Within OFR2, Zr5C4 (R-3m) is found to have a calculated bandgap energy of 0.00 eV.
Within rev-vdW-DF2, MoOBrCl3 (P1, #1) is found to have a volume of 23.7 Å³ per atom.
a (001)-oriented FePt2 surface (I41/amd, #141) (thickness t = 11.5 Å) was studied in HISS (remark: doubtful), where its spin polarization near the Fermi level equals 0.30 %.
Within PBEsol, Ti2Au2C (R-3m) is found to have an incompressibility of 169 GPa.
TaNb3W5 (Imm2, #44) was studied in r2SCAN-L (remark: doubtful: it includes the strain energy of another functional's geometry), where its E_mix (ref. Nb4W5 and Ta4W5, both I4/mmm) equals -0.066 meV/atom.
NaLi3Ru4O8 (C2/m, #12) was studied in PBEsol+DMFT, where its maximum long-time d-shell magnetic moment in the paramagnetic phase equals 0.396 μB, its maximum instantaneous local moment of a d shell equals 1.440 μB and its quasiparticle mass enhancement factor m*/mb equals 1.428.
Al_Ge in Ag2FeGeSe4 (Pm, #6) (on 1 of 4 sublattice sites) was studied in SOGGA (remark: doubtful), where its net spin magnetic moment per cell equals 0.048 μB and its largest single-site spin moment (m_max) equals 3.254 μB.
Within HSE06, Fe3Pd5 (P4/mmm, #123) is found to have a N(E) within ~0.2 eV of EF of 0.427 states/eV per atom, a spin polarization near the Fermi level of -54.67 % and a largest single-site spin moment (m_max) of 3.499 μB.
Within r2SCAN+rVV10, an ultrathin sheet of nickel(IV) oxide (P63mc, #186) (2-layer slab) is found to have an orientationally averaged effective hole mass (harmonic average) of 2.864 m0.
CaYPt2 (Amm2, #38) was studied in PET-OMAD-S (machine-learned potential), where its formation energy equals -1.01 eV/atom.
Within r²SCAN, Ni2Cu3In5 (Cm, #8) is found to have an average nearest-neighbor distance around In (CN = 10) of 2.845 angstrom.
Mn5Fe2Ni3 (P4/mmm, #123) was studied in LDA, where its calculated bandgap energy equals 0.00 eV.
a (010)-oriented PbSn2Te3 surface (Immm, #71) (thickness t = 6.3 Å) was studied in PET-OMat-S (machine-learned potential), where its surface energy σ equals 0.08 J/m^2.
Within HSE06, Y2IrSi2 (C2/m, #12) is found to have a calculated bandgap energy of 0.00 eV.
V_S^0 (site 4 of 7) in Mg3Pb5S7Se (Cm, #8) (48-atom cell, μi = μi(pure element)) was studied in HSE06 (remark: doubtful: it includes the strain energy of another functional's geometry), where its defect formation energy equals 3.47 eV.
CuInCr4Se8 (I-4m2) was studied in HSE06, where its largest single-site spin moment (m_max) equals 3.093 μB.
Sr2AgO2Br (R-3m) was studied in HSE06, where its lattice parameter a equals 4.005 angstrom, its c-axis lattice parameter equals 30.17 angstrom, its calculated density equals 4.694 g/cc, its mean NN distance equals 2.368 angstrom and its minimum interatomic distance equals 2.038 angstrom.
Within N12, a (10-10)-oriented V3Mo2Cr4 surface (P-3m1, #164) (thickness t = 7.2 Å) (remark: doubtful: it includes the strain energy of another functional's geometry) is found to have a surface energy σ of 3.50 J/m^2.
Within N12, Tl_K in Rb2KRhF6 (Fm-3m, #225) (on 1 of 4 sublattice sites) is found to have a calculated largest gap near EF of 2.179 eV and a calculated HOMO-LUMO energy gap ΔEHL of 2.179 eV.
Within r²SCAN, Pd_Pt (next to 8 Ag and 4 Pt) in Pt5Ag6 (Cm, #8) (on 1 of 15 sublattice sites) is found to have a lattice parameter a of 14.66 angstrom, a lattice constant b of 2.798 angstrom, a c-axis lattice parameter of 8.689 angstrom, a doped-site bond distance d_avg, averaged over the 12 nearest neighbours of 2.837 angstrom and a relative variation of the volume per atom of -0.049 %.
Within PET-OMat-S (machine-learned potential), a (110)-oriented Pd8Si2P surface (C2/m, #12) (thickness t = 11.6 Å) is found to have a surface energy σ of 1.37 J/m^2.
Within r²SCAN, La2ScAg (P4mm, #99) is found to have a lattice parameter a of 3.591 angstrom and a c-axis lattice parameter of 8.906 angstrom.
Within HSE06, a (11-20)-oriented KTlO2 surface (R-3m, #166) (thickness t = 5.2 Å) is found to have a calculated bandgap energy of 2.80 eV.
TiTaMoIr (F-43m, #216) was studied in HSE06 (remark: doubtful: it includes the strain energy of another functional's geometry), where its formation energy equals -0.73 eV/atom.